- orthorhombic ZnCa2O3 in Immm: HSE06@PBE calculated min. direct gap 4.368 eV
- LaPtGe in I41md: TPSS (remark: doubtful: it includes the strain energy of another functional's geometry) formation energy -1.07 eV/atom